Simulation summary

Calculations on C at the Σ5 (310)[001] symmetric tilt grain boundary of Ir (fcc) (interstitial solute, 4.28×10¹⁴ atoms/cm²) with LAK + Landauer transport (remark: the same calculation in r2SCAN missed its lab check on pure metals' clean boundaries; the functionals differ widely on the added resistance; may not be converged) yield an added area-specific resistance vs. the undoped boundary of 0.078 fΩ m², a specific resistance of 0.897 fΩ m², a mean electron reflectivity of 64.4 % and an area-normalized Landauer conductance of 0.7175 ×10¹⁵ S/m². With HSE06, we obtain for La on Zr's site in ZrSiO4 (I41/amd) (in its lowest form at each charge) (remark: the supercell may bias an open shell's anisotropy; not checked against measurements) an ε(+1/0) − E_VBM at ΔV/V = -1.5% (hydrostatic) of 0.137 eV, an ε(+1/0) − E_VBM at ΔV/V = +1.5% (hydrostatic) of 0.153 eV, a CTL (+1/0) referenced to the valence band edge, -2% in-plane biaxial strain on (001) of 0.116 eV, a CTL (+1/0) referenced to the valence band edge, +2% in-plane biaxial strain on (001) of 0.164 eV, a CTL (+1/0) from the valence band edge at -1% strain, [100] uniaxial loading, most favourable orientation of 0.129 eV and a CTL (+1/0) from the valence band edge at +1% strain, [100] uniaxial loading, most favourable orientation of 0.145 eV. Calculations on an O atom (neighbours Ga at 1.80 Å (which has 4 O), Ga at 1.81 Å (5 O), Ga at 1.93 Å (5 O); H at 2.21 Å; 2.21 Å from the defect) at interstitial H (charge 0; as H on metal; nearest metals Ga at 1.8 Å, Ga at 2.2 Å, Ga at 2.6 Å, Ga at 2.8 Å and Ga at 3.4 Å) in amorphous-phase Ga₂O₃ with r²SCAN (remark: a learned potential made the glass; this form is never the stable one in HSE06) yield a ¹⁷O Fermi contact term of -29.6 MHz, an oxygen-17 principal hyperfine parameter A of smallest magnitude of -20.7 MHz, an oxygen-17 principal hyperfine parameter A of intermediate magnitude of -20.8 MHz and a principal ¹⁷O hyperfine coupling constant of largest magnitude of -47.3 MHz. Calculations on an isolated system of one neutral vanadium atom and one neutral cobalt atom (lowest electronic state found, unrestricted calculation) with scalar-relativistic r2SCAN yield a net unpaired electron count at an internuclear distance of 0.7 Å of 2, a net unpaired electron count at an internuclear distance of 0.8 Å of 2, a net unpaired electron count at an internuclear distance of 0.9 Å of 2, a net unpaired electron count at an internuclear distance of 1 Å of 2, a net unpaired electron count at an internuclear distance of 1.1 Å of 2 and a net unpaired electron count at an internuclear distance of 1.2 Å of 2. With rev-vdW-DF2, we obtain for a parallel bilayer of SnS2 on GaSe in AbbA CaB stacking (sites lettered from the bottom, anions in capitals, strained to a common lattice) (remark: not checked against measurements) an E_VBM − E_vac (top side) of -6.051 eV and a conduction band edge with respect to the vacuum level above the slab of -5.567 eV. With r2SCAN-D4//ωB97X-D3(BJ), we obtain for the gas-phase dissociative electron attachment e⁻ + LaMe2 → LaMe + CH3⁻ (remark: not checked against measurements) a 0 K thermochemical limit for the reaction of 2.54 eV. With RPBE, we obtain for a single Ru adatom on Cu(111) with Pt in a quarter of its top layer (remark: not checked against measurements; the added element's arrangement is assumed) an adatom migration barrier for hopping in the most favourable direction of 0.233 eV. With collision-limit rate theory on CCSD(T)//ωB97X-D3(BJ), we obtain for gas-phase ligand exchange between Zn(C₂H₅)₂ and AlH₃ to form ZnH(C₂H₅) and AlH₂(C₂H₅) (remark: not checked against measurements; no saddle was found, and the real rate may be far lower) a log10 k∞ at 100 °C (upper limit, k∞ in cm³ molecule⁻¹ s⁻¹) of -9.4, a log10 k∞ at 200 °C (upper limit, k∞ in cm³ molecule⁻¹ s⁻¹) of -9.3, a log10 k∞ at 300 °C (upper limit, k∞ in cm³ molecule⁻¹ s⁻¹) of -9.3 and a log10 k∞ at 400 °C (upper limit, k∞ in cm³ molecule⁻¹ s⁻¹) of -9.2. Calculations on Er on Ge's site in α-GeTe (R3m) (with the pure elements as reservoirs) with rev-vdW-DF2 with HSE06 band edges (remark: the guest's 4f shell is frozen; not checked against measurements) yield a formation energy for EF in the middle of the band gap of -2.27 eV and a preferred defect charge q with the electron chemical potential at mid-gap of 1 e. With r2SCAN+rVV10, we obtain for the reaction Si-O + HF → Si-F + H-O of one molecule with one Si-O bond in SiOₓ (amorphous, x = 1.75, cell formula Si₄₀O₇₀) (at one 1.63 Å bond picked as typical, with the attacked Si bonded to 3 O and 1 Si, and the leaving O to 2 Si at an angle of 147° to the bond, in the product) (remark: the glass is a bond-switching model; the attacked bond doesn't fully break) a distance of the departing oxygen atom from the attacked silicon atom of 1.81 Å, a d(Si–F) between the attacked atom and the F from the molecule of 1.71 Å, a F(molecule)–H(transferred) distance of 3.33 Å and an internuclear distance r from the migrating H to the leaving-group O of 1.00 Å. With HSE06 on r2SCAN+rVV10 geometries, we obtain for ZrO₂ (polar orthorhombic, No. 29) doped with Ta on 3.12% of cation sites and N on 1.56% of anion sites (zero external stress, single Zr₃₁TaO₆₃N SQS cell, lowest-lying free (unconstrained) switching path found, 32-f.u. cell) (remark: not checked against measurements; its saddle is one of uniform reversal) a switching barrier Eb of 40.4 meV per formula unit. Calculations on the band of the Si-O stretch of OH bonded to Si (one mode per cell) at the reacting site before the step O-H* + SiMe3(NMe2) → O-SiMe3* + HNMe2 on Si(100)-(2×1), with one OH and one H on each dimer, and every OH on the same side of the row (1.2 nm² cell) with rev-vdW-DF2 yield an average interatomic distance in the bonds that stretch of 1.685 Å. With RPBE//r2SCAN+rVV10, we obtain for the reaction Ru(EtCp)2 → Ru(EtCp)* + EtCp* (Ru(EtCp)2 = bis(ethylcyclopentadienyl)ruthenium) on pristine TiN(100) (1.16 nm² surface unit cell) (remark: r2SCAN+rVV10 missed its lab check on barriers; a structure isn't fully relaxed; its electronic state is in doubt) a surface reaction barrier starting from the adsorbed state of 2.44 eV. Calculations on aqueous [Ag(C2O4)(H2O)2]⁻ (roughly tetrahedral, singlet, ligand bound by 2 carboxyl O; ligand, in any protonation state: oxalate) with ωB97M-V/SMD//B3LYP-D4 with no outer waters yield a HOMO energy of -8.902 eV, a LUMO eigenvalue (state may have diffuse character) of 0.468 eV, an implicit-solvent free energy of solvation of -456.1 kJ mol⁻¹ and a dipole moment relative to the centre of mass of 27.42 D. With r2SCAN+rVV10, we obtain for a vacuum-separated ZrO₂ (-111) slab containing 5 cation layers and constructed from the monoclinic structure (space group P21/c) (with 6 adsorbed H₂O per face in a 44 Å² surface unit cell) (remark: not checked against measurements) a mean nearest-neighbor cation–anion distance in cation layer 1 from the surface (two-face average) of 2.152 Å, a mean nearest-neighbor cation–anion distance in cation layer 2 from the surface (two-face average) of 2.142 Å and a mean nearest-neighbor cation–anion distance in cation layer 3 from the surface (two-face average) of 2.141 Å. With PBEsol, we obtain for rutile TiO₂ with 1 Pb_Ti and 1 V_O per 12-f.u. cell (stress-free Pm cell, most stable ordering found, in the frame of the ideal rutile cell with a ≤ b) (remark: not checked against measurements; the rutile cell is partly reconstructed; the rutile cell can't hold a distortion that may lower it; the cell is polar, so this may be a frozen ferroelectric's response; undoped rutile TiO2 comes out much too soft; includes local shifts around the defects) an ionic polarization calculated from formal charges of 16.0 μC/cm2.